We ran r²SCAN+rVV10 on C16H16S2 (P21/c, monoclinic) and found that its electrons per atom (filled shells, C 2p) is 3.1, its electrons per atom (filled shells, H 1s) is 0.7, its band centre from the valence band top (filled shells, H 1s) is -6.30 eV, its electrons per atom (filled shells, S 3p) is 4.1 and its band centre from the valence band top (filled shells, S 3p) is -3.51 eV.